At the LDA level, N incorporated on the O sublattice (N(O)) (site 2 of 4) in triclinic CuSeO4 (space group P-1) (1 in 24) (remark: doubtful) shows a total magnetization of the cell of 0.992 μ_B and a highest spin magnetic moment among all atomic sites of 0.536 μ_B. According to LDA, Fe incorporated on the Ga sublattice (Fe(Ga)) in MAX-phase GaV2C (1 in 8) (remark: doubtful: it includes the strain energy of another functional's geometry) has a substitution energy E_sub of 1.5 eV. According to r²SCAN+rVV10, a neutral W self-interstitial (W(i)) in trigonal WNbS2Se2 (space group P3m1) (48-atom cell) has a DOS near E_F (about ±0.4 eV) of 0.432 states/eV per atom. According to HSE06, the (100) surface of IrSiTe (space group P21/c) (17.3 Å film) has an electron affinity of 4.6 eV. At the PBEsol level, trigonal U2SbN2(11-20) (space group P-3m1) (5.7 Å film) shows a magnetic moment of 0.5 μ_B/atom. According to HSE06, orthorhombic In3Ir2TiZr2(010) (space group Amm2) (12.9 Å film) has a DOS near E_F (about ±0.2 eV) of 0.495 states/eV per atom. At the r²SCAN level, a neutral O vacancy (V(O)) (site 6 of 6) in monoclinic Zn2Cd3MgO6 (space group Cm) (24-atom cell, from the pure elements) shows a defect formation energy of 3.3 eV. At the MACE-MPA-0 (machine-learned potential) level, a neutral Nb vacancy (V(Nb)) (site 3 of 3) in rhombohedral MoNb3S7Se (space group R3m) (36-atom cell, from the pure elements) (remark: doubtful: it includes the strain energy of another functional's geometry) shows a defect formation energy of 5.5 eV.